First-principles data

Crystal	Space group	Method	mh* (harmonic average over directions) [m_e]	lab value
delafossite CuGaO2	R-3m	PBEsol+U	1.871	-
CdSiP2	I-42d	PBEsol	0.263	hole mass = 0.7 m_e (chalcopyrite)